| Crystal | Symmetry | Functional | Formation energy in the random phase approximation [eV atom⁻¹] |
|---|---|---|---|
| InZn3La | I4mm, tetragonal | the RPA on formation and cohesion (on r2SCAN's orbitals) | -0.37 |